{"formula": "bare Ru(0001)", "case": "surface Ru atom (bonded to H and 9 Ru, and to S of the adsorbate; 0.1 Å above the adsorbate-free surface's top heavy atom) beside reacted BuSH (split into C4H9S (on Ru) and H (on Ru)), coverage 0.99 per nm²", "xc": "PBEsol ΔSCF on r2SCAN+rVV10 geometries", "remark": "its lab check passed, but had no case like this; other products may be lower", "core-level Ru 3d5/2 binding energy (from the Fermi level, calibrated to one measured line) [eV]": 279.78, "core-level Ru 3d5/2 binding-energy shift (relative to the substrate's own line) [eV]": -0.21}
{"formula": "Al(iPr-amd)(CH3)* → Al(CH3)* + iPr-amd* on Al/Ni-terminated NiAl(110)", "case": "iPr-amd: N,N'-diisopropylacetamidinate", "xc": "RPBE//rev-vdW-DF2", "remark": "DFT didn't follow the whole path", "activation barrier from the adsorbed reactant [eV]": 1.07}
{"formula": "amorphous Si3N4 with 4.3 NH2 and 4.3 NH per nm²", "case": "MoCl5 adsorbed on a full inhibitor layer of CF3C2H4SH (bound by CF3C2H4SH + NH2* → C3H4SF3* + NH3; 3.4 per nm²), less one molecule per cell,, 1.16 nm² cell", "xc": "transition-state theory on r2SCAN+rVV10", "remark": "not checked against measurements; one patch of a glass that a learned potential made; the reference layer relaxed to a lower form; the slab has a lower form; with estimated vibrations", "Arrhenius activation energy of molecular desorption (400 °C) [eV]": 1.01, "log10 of the prefactor of molecular desorption in s⁻¹ (400 °C)": 18.3, "log10 of the rate constant of molecular desorption in s⁻¹ (250 °C)": 8.5, "log10 of the rate constant of molecular desorption in s⁻¹ (400 °C)": 10.7, "log10 of the rate constant of molecular desorption in s⁻¹ (550 °C)": 12.1}
{"formula": "the aqueous cleavage of the Si-N bond of Si(NH2)2F-NHSiH3 (a cluster model of silicon nitride) by HCl", "case": "3 further explicit waters, etchant at 1 mol/L, its parts already together, associative path", "xc": "ωB97M-V/C-PCM//B3LYP-D4", "remark": "this method missed its lab check; probably overstates the barrier, as another protonated group would leave first; ωB97M-V's Si-N barriers are far below those from measured etch rates", "Gibbs energy barrier at 25 °C (largest rise from the reactants or any minimum reached first, even off the path) [kJ/mol]": 114.6, "log10 of the Eyring rate per bond in s⁻¹ (25 °C, 1 mol/L of preassociated etchant)": -7.3}